First-principles data

| compound | space group | case | theory | remark | enthalpy difference with respect to the Pnma structure [meV atom⁻¹] |
|---|---|---|---|---|---|
| Mg2SiO4 (magnesium orthosilicate) | Pbam, #55 | at a pressure of 7.5 GPa | SCAN | doubtful: it includes the strain energy of another functional's geometry | 95.18 |